Simulation summary

crystal	symmetry	system	method	remark	result	measured
O3-type NaCrS2	-	-	Boltzmann equation in the hybrid HSE06	without scattering by spins	HSE06 anisotropy ratio (max/min) of the lattice thermal conductivity at room temperature 3.3; HSE06 lattice thermal conductivity along the least conductive direction at room temperature 3.53 W m-1 K-1; average lattice thermal conductivity at room temperature from the Boltzmann transport equation (HSE06) 8.94 W m-1 K-1	-
(1 2 2) Pt4Cu5Al surface	P-1	-	r²SCAN	-	surface energy per unit area 1.66 J/m^2	-
Ca4Se3	R-3m	-	r²SCAN	-	magnetic moment 0.00 μB/atom	-
MnFe3Al4	P4/mmm	(103) surface	r²SCAN	-	work function 4.50 eV	-
Sc3MoN4	P2/c	-	r²SCAN	-	crystal density 5.46 g/cm^3; energy relative to the most stable decomposition products -7 meV per atom; E_coh 6.39 eV/atom	-
(0001) BaAl2O4 surface	P63	-	r²SCAN	-	surface energy per unit area 1.25 J/m^2	-
PdAu2Ga3	P-3m1	-	r²SCAN	-	formation enthalpy -0.18 eV/atom	-
K2Pb2O3	I213	-	r²SCAN	-	crystal density 5.95 g/cm^3; energy relative to the most stable decomposition products -55 meV per atom; E_coh 3.69 eV/atom	density 5.98 g/cm³ (cubic)
Dy6Mn23	Fm-3m	-	r²SCAN	-	modulus of rigidity 60 GPa; elastic modulus (E) 139 GPa	-
Bi2TiO5	Cmc21	-	HSE06	-	calculated lowest direct bandgap 3.90 eV; calculated band-gap energy (incl. SOC) 3.60 eV; crystal density 7.07 g/cm^3; energy relative to the most stable decomposition products -8 meV per atom	-
CrTaO4	I41md	-	Boltzmann equation in r²SCAN	-	coherence fraction κC/(κP + κC) at room temperature from r2SCAN BTE calculations 2.56 %; r2SCAN average phonon linewidth-to-frequency ratio at room temperature 1.2 %	-
SrMnS2	Pnma	(101) surface	r²SCAN+rVV10	-	VBM depth below vacuum 4.85 eV	-
InAl2As3	Cc	-	r²SCAN+rVV10	-	crystal density 4.48 g/cm^3; energy relative to the most stable decomposition products 3 meV per atom; E_coh 3.74 eV/atom	-
(1 1 1) Mg2Te3O8 surface	C2/c	-	r²SCAN	-	surface energy per unit area 0.48 J/m^2	-
SrGa4O7	C2/c	-	HSE06 with independent particles	-	Vd (HSE06 bands) 43.8; HSE06 high-frequency dielectric constant in the independent-particle approximation 2.84; HSE06 absorption coefficient at 193 nm 15.59 per μm	-
(3 3 1) full-Heusler Fe2TiSi surface	-	spin-paired calculation	r²SCAN	-	surface energy per unit area 3.34 J/m^2	-
Mg2Sn3O8	P63mc	temperature: 300	HSE06	-	lattice thermal conductivity along the c axis at room temperature (BTE, HSE06) 6.67 W m-1 K-1	-
Mn7Pt9	I4/mmm	-	r²SCAN	-	magnetic moment 0.26 μB/atom	-
MgCd2ZnSe4	I-4	-	HSE06	-	calculated band gap Eg 2.23 eV	-
K2CO3	P63/mmc	-	BSE on r²SCAN	-	C K-edge linear dichroism 25.90 Mb; redshift of the first carbon K-edge peak from the conduction band onset by the Bethe-Salpeter equation 5.2 eV	-
Zr3ZnN	Cmcm	-	r²SCAN with the coupling to phonons	-	Sommerfeld coefficient γ (r2SCAN, SOC-corrected where applicable) 12.40 mJ/(mol K²)	-
(0 1 0) BN surface	Fmm2	-	r²SCAN+rVV10	-	surface energy per unit area 0.20 J/m^2	-
AgTaWO6	R3	-	TASK	-	calculated smallest vertical gap minus fundamental gap at the TASK level 0.04 eV	-
RaSrMgP2	Cmc21	-	r²SCAN+rVV10	-	crystal density 4.63 g/cm^3; energy relative to the most stable decomposition products 68 meV per atom; E_coh 3.62 eV/atom	-
(1 1 0) TlGaTe2 surface	I4/mcm	-	r²SCAN	-	surface energy per unit area 0.16 J/m^2	-
Na4Ba3P4	Immm	-	HSE06	-	formation enthalpy -0.81 eV/atom	-
Hf2ZrC3	P-3m1	-	r²SCAN	-	modulus of rigidity 187 GPa; elastic modulus (E) 445 GPa	-
BiCdO2Cl	P21/m	-	r²SCAN, of the electrons alone, at long wavelengths	-	birefringence Δn 0.120; optical index n 2.105	-
(1 0 -1) Tb3As2S surface	C2/m	-	r²SCAN+rVV10	-	work function 3.15 eV	-
LiFeF3	Cmc21	-	r²SCAN+U	-	phonon mean free path at 50% cumulative lattice thermal conductivity at room temperature (BTE, r2SCAN+U) 13.9 nm; 4-phonon to total scattering rate ratio τ_4ph⁻¹/τ_tot⁻¹ for heat-carrying modes (phonon BTE, r2SCAN+U, 300 K) 11.9 %	-
(1 0 0) NbW2Mo8 surface	C2/m	-	r²SCAN	-	work function 3.65 eV	-
CaRh2O4	Pnma	-	r²SCAN	-	highest AO figure of merit for longitudinal acoustic waves 7.47 10⁻¹⁵ s³/kg; largest Brillouin scattering figure of merit n⁷p²/ρv 63.7 10⁻⁹ m² s/kg; pressure coefficient of the mean refractive index -1.90 10⁻³ per GPa; max. stress optical coefficient (SOC) 12.05 per TPa	-